First-principles data

r2SCAN+U predicts that Ba₃MnTi₂O₉ [P6₃mc] has a 1D u_rms(Ba) at 298 K of 0.074 Å, a 1D u_rms(Mn) at 298 K of 0.059 Å, a 1D u_rms(Ti) at 298 K of 0.060 Å and a 1D u_rms(O) at 298 K of 0.078 Å.

r2SCAN predicts that CaTi(SO4)3 [R3c] has a 1D u_rms(Ca) at 298 K of 0.101 Å, a 1D u_rms(Ti) at 298 K of 0.076 Å, a 1D u_rms(S) at 298 K of 0.088 Å and a 1D u_rms(O) at 298 K of 0.129 Å.

r2SCAN predicts that Ti₈CN₇ [Fm3̄m] has a 1D u_rms(Ti) at 298 K of 0.056 Å, a 1D u_rms(C) at 298 K of 0.056 Å and a 1D u_rms(N) at 298 K of 0.057 Å.

r2SCAN predicts that AgBi₄F₁₃ [I4̄] has a 1D u_rms(Ag) at 298 K of 0.158 Å, a 1D u_rms(Bi) at 298 K of 0.095 Å and a 1D u_rms(F) at 298 K of 0.116 Å.

r2SCAN+rVV10 predicts that Sr2CaSnSe4 [P2/m] has a 1D u_rms(Sr) at 298 K of 0.099 Å, a 1D u_rms(Ca) at 298 K of 0.103 Å, a 1D u_rms(Sn) at 298 K of 0.125 Å and a 1D u_rms(Se) at 298 K of 0.100 Å.

r2SCAN+rVV10 gives BaSbSe2F [P-1] a 1D u_rms(Ba) at 298 K of 0.109 Å, a 1D u_rms(Sb) at 298 K of 0.132 Å, a 1D u_rms(Se) at 298 K of 0.137 Å and a 1D u_rms(F) at 298 K of 0.123 Å.

r2SCAN+rVV10 gives herzenbergite (stannous sulfide) a 1D u_rms(Sn) at 298 K of 0.125 Å and a 1D u_rms(S) at 298 K of 0.118 Å.

r2SCAN predicts that scheelite-type lutetium vanadate [I4₁/a] has a 1D u_rms(Lu) at 298 K of 0.065 Å, a 1D u_rms(V) at 298 K of 0.062 Å and a 1D u_rms(O) at 298 K of 0.081 Å.

r2SCAN gives Cu₃Si (tricopper silicide) [Pm3̄m] a 1D u_rms(Cu) at 298 K of 0.083 Å and a 1D u_rms(Si) at 298 K of 0.078 Å.

r2SCAN predicts that BaZnP₂O₇ (barium zinc diphosphate) [P1̄] has a 1D u_rms(Ba) at 298 K of 0.095 Å, a 1D u_rms(Zn) at 298 K of 0.097 Å, a 1D u_rms(P) at 298 K of 0.082 Å and a 1D u_rms(O) at 298 K of 0.105 Å.

r2SCAN+rVV10 gives KLaS₂ (potassium lanthanum sulfide) [R3̄m] a 1D u_rms(K) at 298 K of 0.126 Å, a 1D u_rms(La) at 298 K of 0.091 Å and a 1D u_rms(S) at 298 K of 0.100 Å.

r2SCAN+rVV10 gives BaFe₂Se₃ [Pmc2₁] a 1D u_rms(Ba) at 298 K of 0.144 Å, a 1D u_rms(Fe) at 298 K of 0.104 Å and a 1D u_rms(Se) at 298 K of 0.121 Å.

r2SCAN predicts that RhAsP [P21/c] has a 1D u_rms(Rh) at 298 K of 0.052 Å, a 1D u_rms(As) at 298 K of 0.060 Å and a 1D u_rms(P) at 298 K of 0.061 Å.

r2SCAN+U gives MgNiMn₃O₈ [R3̄m] a 1D u_rms(Mg) at 298 K of 0.078 Å, a 1D u_rms(Ni) at 298 K of 0.068 Å, a 1D u_rms(Mn) at 298 K of 0.058 Å and a 1D u_rms(O) at 298 K of 0.069 Å.

r2SCAN+rVV10 predicts that MnAsSe₄ [C2/m] has a 1D u_rms(Mn) at 298 K of 0.104 Å, a 1D u_rms(As) at 298 K of 0.114 Å and a 1D u_rms(Se) at 298 K of 0.113 Å.

r2SCAN gives Cu2(AsO4)Cl [P21/m] a 1D u_rms(Cu) at 298 K of 0.100 Å, a 1D u_rms(As) at 298 K of 0.078 Å, a 1D u_rms(O) at 298 K of 0.107 Å and a 1D u_rms(Cl) at 298 K of 0.107 Å.

r2SCAN gives SrAg₂RuF₈ [P2/m] a 1D u_rms(Ag) at 298 K of 0.140 Å, a 1D u_rms(Sr) at 298 K of 0.112 Å, a 1D u_rms(Ru) at 298 K of 0.096 Å and a 1D u_rms(F) at 298 K of 0.135 Å.

r2SCAN predicts that SrTc₂O₈ [R3̄] has a 1D u_rms(Sr) at 298 K of 0.117 Å, a 1D u_rms(Tc) at 298 K of 0.118 Å and a 1D u_rms(O) at 298 K of 0.155 Å.

r2SCAN predicts that LaIrO3 [Pnma] has a 1D u_rms(La) at 298 K of 0.075 Å, a 1D u_rms(Ir) at 298 K of 0.058 Å and a 1D u_rms(O) at 298 K of 0.084 Å.

r2SCAN+rVV10 gives NaGdCl4 [P-1] a 1D u_rms(Na) at 298 K of 0.164 Å, a 1D u_rms(Gd) at 298 K of 0.111 Å and a 1D u_rms(Cl) at 298 K of 0.143 Å.

r2SCAN+rVV10 gives CsHoZnSe₃ [Cmcm] a 1D u_rms(Cs) at 298 K of 0.146 Å, a 1D u_rms(Ho) at 298 K of 0.099 Å, a 1D u_rms(Zn) at 298 K of 0.115 Å and a 1D u_rms(Se) at 298 K of 0.102 Å.

r2SCAN predicts that Ba₂Ag₂SeSF₂ [P4mm] has a 1D u_rms(Ag) at 298 K of 0.151 Å, a 1D u_rms(Ba) at 298 K of 0.097 Å, a 1D u_rms(Se) at 298 K of 0.104 Å, a 1D u_rms(S) at 298 K of 0.108 Å and a 1D u_rms(F) at 298 K of 0.111 Å.

r2SCAN+U predicts that SrMnO₄ (strontium manganate(VI)) [P2₁/c] has a 1D u_rms(Sr) at 298 K of 0.101 Å, a 1D u_rms(Mn) at 298 K of 0.089 Å and a 1D u_rms(O) at 298 K of 0.127 Å.

r2SCAN+rVV10 predicts that TlErS₂ [R3̄m] has a 1D u_rms(Tl) at 298 K of 0.147 Å, a 1D u_rms(Er) at 298 K of 0.086 Å and a 1D u_rms(S) at 298 K of 0.092 Å.